First-principles data

1. MgLa2Zn [Fm-3m], (110) surface, 13.4 Å film: r2SCAN+D3(BJ)-ATM average DOS within approximately ±0.2 eV of the Fermi level 0.947 states/eV per atom
2. HfZrTi<sub>2</sub>N<sub>4</sub> [P4mm], (110)-oriented surface, 4.4 Å thin film: DFT (LDA) average DOS within approximately ±0.2 eV of the Fermi level 0.503 states/eV per atom
3. TiNb7 [I4/mmm], (100) surface, 9.2 Å film: r2SCAN+SOC average DOS within approximately ±0.2 eV of the Fermi level 1.423 states/eV per atom
4. MgSc<sub>4</sub>AgZn<sub>2</sub> [R-3m], (11-20)-oriented surface, 9.6 Å thin film: hybrid DFT (HSE06) average DOS within approximately ±0.2 eV of the Fermi level 0.732 states/eV per atom
5. V<sub>3</sub>Ru<sub>2</sub>Ga<sub>2</sub> [R-3m], (10-11)-oriented surface, 7.2 Å thin film: DFT-PBEsol average DOS within approximately ±0.2 eV of the Fermi level 0.931 states/eV per atom
6. Hf<sub>6</sub>C<sub>3</sub>N<sub>2</sub>O [C2/m], (100)-oriented surface, 6.8 Å thin film: MS-B86bl average DOS within approximately ±0.2 eV of the Fermi level 0.217 states/eV per atom
7. Pt<sub>2</sub>Al [Pnma], (100)-oriented surface, 8.1 Å thin film: hybrid DFT (HSE06) average DOS within approximately ±0.2 eV of the Fermi level 0.313 states/eV per atom
8. Au<sub>5</sub>Ag<sub>2</sub>Cu [I4/mmm]: hybrid DFT (HSE06) (remark: doubtful) average DOS within approximately ±0.2 eV of the Fermi level 0.200 states/eV per atom
9. AuPt2Te3 [P-3m1], (0001) slab, 10.2 Å thick film: optB88-vdW average DOS within approximately ±0.2 eV of the Fermi level 0.307 states/eV per atom
10. LaRhNiSi<sub>2</sub> [I-4m2], (100)-oriented surface, 8.1 Å thin film: mTASK average DOS within approximately ±0.2 eV of the Fermi level 0.460 states/eV per atom
11. TiRuPtAl [P4mm], (110)-oriented surface, 6.6 Å thin film: r2SCAN+D3(BJ) average DOS within approximately ±0.2 eV of the Fermi level 0.431 states/eV per atom
12. Co6Cu [C2/m], (001) surface, 22.0 Å film: DFT (r2SCAN) average DOS within approximately ±0.2 eV of the Fermi level 0.738 states/eV per atom, spin polarisation of the electronic states near the Fermi level -63.51 %, maximum site-projected spin moment 2.061 μ_B
13. HfZrNb2Sn2 [I4mm], (100) surface, 4.0 Å film: DFT (r2SCAN) average DOS within approximately ±0.2 eV of the Fermi level 1.292 states/eV per atom
14. Ti<sub>5</sub>CN<sub>4</sub> [I4/mmm], (110)-oriented surface, 8.4 Å thin film: rMS-RPBEl average DOS within approximately ±0.2 eV of the Fermi level 0.391 states/eV per atom
15. Y<sub>4</sub>PtZn<sub>2</sub>Al [R-3m], (11-20)-oriented surface, 12.4 Å thin film: BEEF-vdW average DOS within approximately ±0.2 eV of the Fermi level 0.713 states/eV per atom
16. Pt<sub>2</sub>Ni<sub>3</sub>Sn<sub>4</sub> [P3m1], (11-20)-oriented surface, 6.2 Å thin film: DFT-PBEsol average DOS within approximately ±0.2 eV of the Fermi level 0.561 states/eV per atom